1. Ga3Al5N8 (P3m1, trigonal), P3m1 order with 12% unlike pairs: GGA-PBEsol energy relative to the P3m1 order with 25% unlike pairs -0.810 meV/atom
2. TaSiC2 (P3m1, trigonal), P3m1 order with 12% unlike pairs: PET-OMAD-S (machine-learned potential) energy relative to the P3m1 order with 25% unlike pairs -49.71 meV/atom
3. InScN2 (P3m1), P3m1 order with 50% unlike pairs: PET-MAD-S 1.6 (machine-learned potential) energy relative to the P3m1 order with 25% unlike pairs 8.049 meV/atom
4. Cd2STe (P3m1), P3m1 order with 38% unlike pairs: GGA-PBEsol energy relative to the P3m1 order with 25% unlike pairs 2.181 meV/atom
5. Mg3MnZn2O6 (P3m1), P3m1 order with 12% unlike pairs: GGA-PBE (remark: doubtful: it includes the strain energy of another functional's geometry) energy relative to the P3m1 order with 25% unlike pairs -0.260 meV/atom
6. GaAlN2 (P3m1, trigonal), P3m1 order with 50% unlike pairs: RPBE+D3 (remark: doubtful: it includes the strain energy of another functional's geometry) energy relative to the P3m1 order with 25% unlike pairs 0.158 meV/atom
7. MgZnO2 (P3m1, trigonal), P3m1 order with 12% unlike pairs: rigid-ion Morse (force field) energy relative to the P3m1 order with 25% unlike pairs 0.136 meV/atom
8. HfTaCN (P3m1, trigonal), P3m1 order with 62% unlike pairs: GGA-PBE (remark: doubtful: it includes the strain energy of another functional's geometry) energy relative to the P3m1 order with 25% unlike pairs -6.157 meV/atom
9. Zn2STe (P3m1, trigonal), P3m1 order with 12% unlike pairs: LDA energy relative to the P3m1 order with 25% unlike pairs -1.239 meV/atom
10. MoSiC2 (P6_3mc, hexagonal), P3m1 order with 50% unlike pairs: revPBE (remark: doubtful: it includes the strain energy of another functional's geometry) energy relative to the P3m1 order with 25% unlike pairs 120.9 meV/atom
11. Ga2SbAs (P3m1, trigonal), P3m1 order with 12% unlike pairs: GGA-PBE (remark: doubtful: it includes the strain energy of another functional's geometry) energy relative to the P3m1 order with 25% unlike pairs -1.254 meV/atom
12. In4Te2SeS (P3m1), P3m1 order with 12% unlike pairs: PBE+D3 (remark: doubtful: it includes the strain energy of another functional's geometry) energy relative to the P3m1 order with 25% unlike pairs -0.140 meV/atom
13. Pt4S3Se5 (P3m1, trigonal), P3m1 order with 38% unlike pairs: LDA (remark: doubtful: it includes the strain energy of another functional's geometry) energy relative to the P3m1 order with 25% unlike pairs 0.083 meV/atom
14. In2PAs (P3m1), P3m1 order with 50% unlike pairs: GGA-PBEsol energy relative to the P3m1 order with 25% unlike pairs 0.167 meV/atom
15. Zn2SeS (P63mc), P3m1 order with 50% unlike pairs: GGA-PBEsol energy relative to the P3m1 order with 25% unlike pairs 0.251 meV/atom
16. Janus PtSSe, P3m1 order with 50% unlike pairs: LDA (remark: doubtful: it includes the strain energy of another functional's geometry) energy relative to the P3m1 order with 25% unlike pairs -4.688 meV/atom